We ran HSE06 on r2SCAN geometries on an In atom (bonded to 6 O; 2.59 Å from the defect) at interstitial H (charge -1; as a hydroxyl; nearest metals In at 2.6 Å, In at 2.7 Å, Ga at 2.8 Å, In at 2.8 Å and In at 3.0 Å) in amorphous InGaZnO4 (cooled at 270 K/ps) (remark: such values missed their lab check, which had only other elements; a learned potential made the glass; metals trap two of the electrons, and in HSE06 such forms are almost never as stable as charge +1; includes a lasting rearrangement of the glass) and found that its QCC C_Q for In-115 is -194 MHz.